First-principles data

With DFT-r2SCAN, we obtain for CrRh₈ (I4/mmm) a volume of 13 Å³/atom.

With DFT-r2SCAN, we obtain for ZnNa₂SiSe₄ (Fmm2) a volume of 26 Å³/atom.

With DFT-PBEsol, we obtain for Sr₂CaLaTe₄ (P2/m) a volume of 34 Å³/atom.

Calculations on spinel ZnSc₂Se₄ with DFT-r2SCAN yield a volume of 24 Å³/atom.